{"formula": "AgPdYMg (110)", "sg": "F-43m", "case": "16.8 Å film", "xc": "MACE-MPA-0 (machine-learned potential)", "surface energy [J/m^2]": 0.80}
{"formula": "BiCuSr (11-20)", "sg": "P-6m2", "case": "18.2 Å film", "xc": "LDA", "remark": "doubtful: it includes the strain energy of another functional's geometry", "surface energy [J/m^2]": 0.82}
{"formula": "Ag8Cr (001)", "sg": "I4/mmm", "case": "4.1 Å film", "xc": "PET-OMat-S (machine-learned potential)", "surface energy [J/m^2]": 0.90}
{"formula": "Na2UO3", "sg": "C2/m", "case": "(010) surface, 15.3 Å film", "xc": "vdW-DF2", "remark": "doubtful: it includes the strain energy of another functional's geometry", "surface energy [J/m^2]": 1.15}